Simulation summary

formula  symmetry  method  electronic DOS at the Fermi energy [per eV per atom]
Ba4GaGe3  Pmm2, #25  DFT (r2SCAN)  0.32